{"formula": "reconstructed bare β-Si₃N₄(0001)", "case": "one impact of a neutral 5 eV H atom, incident along the normal, aimed at a point 0.1 Å from the highest Si atom, on a line that passes 0.10 Å from Si 0.6 Å below the top and 1.66 Å from N at the top, slab at 0 K", "xc": "r²SCAN molecular dynamics", "remark": "not checked against measurements; one trajectory, not a mean", "number of substrate bonds left broken": 0.00}
{"formula": "clean Si(100)-p(2×2) with buckled dimers", "case": "one impact of a neutral 25 eV Xe atom, incident along the normal, on a line that passes 1.79 Å from Si at the top and 0.84 Å from Si 1.4 Å below the top, slab at 0 K", "xc": "r²SCAN molecular dynamics", "remark": "not checked against measurements; a longer run might end differently; not converged with the k-mesh; one trajectory, not a mean", "number of bonds of the slab remaining broken among retained atoms, after relaxation": 4, "number of new bonds in the slab between the atoms that remain, after relaxing": 5}
{"formula": "clean (0001) surface of ruthenium", "case": "one impact of a neutral 50 eV Ar atom, incident along the normal, aimed at a point 0.1 Å from the highest Ru atom, on a line that passes 0.10 Å from Ru at the top and 1.48 Å from Ru 2.0 Å below the top, slab at 0 K", "xc": "r²SCAN molecular dynamics", "remark": "not checked against measurements; one trajectory, not a mean", "number of bonds of the slab remaining broken among retained atoms, after relaxation": 0.00}
{"formula": "monolayer of WSe2", "case": "one impact of a neutral 5 eV H atom, incident along the normal, on a line that passes 0.51 Å from Se at the top and 1.48 Å from W 1.7 Å below the top, slab at 0 K", "xc": "r²SCAN molecular dynamics", "remark": "not checked against measurements; one trajectory, not a mean", "number of substrate bonds left broken": 0.00}
{"formula": "clean (100) surface of tungsten", "case": "one impact of a neutral 8 eV He atom, incident along the normal, on a line that passes 1.29 Å from W at the top and 1.64 Å from W at the top, slab at 0 K", "xc": "r²SCAN molecular dynamics", "remark": "not checked against measurements; one trajectory, not a mean", "number of substrate bonds left broken": 0.00}
{"formula": "bare m-HfO₂(-111) surface", "case": "one impact of a neutral 50 eV Ar atom, incident at 75° from the normal, on a line that passes 1.67 Å from Hf 0.9 Å below the top and 1.94 Å from O 0.4 Å below the top, slab at 0 K", "xc": "r²SCAN molecular dynamics", "remark": "not checked against measurements; one trajectory, not a mean", "number of substrate bonds left broken": 0.00}